Compound & Theory & Remark & Adsorption energy from the free atom (negative if bound) [eV] \\
\hline
single fluorine atom on the (110) face of copper & r2SCAN+rVV10 & not checked against measurements & -4.282 \\